First-principles data

r2SCAN+rVV10 gives a surface Si atom (bonded to 3 N, and to C of the adsorbate; 0.2 Å below the adsorbate-free surface's top heavy atom) beside intact adsorbed AlMe2Cl on pristine (0001) facet of β-phase Si$_3$N$_4$ (coverage 0.67 per nm²) (remark: the surface is metastable, as it has a lower form; at best metastable, as a reacted form is lower) a shortest Si–N bond of 1.63 angstrom, a largest bonded Si–N distance of 1.82 angstrom and a r(Si_surf–C_ads) of 1.90 angstrom.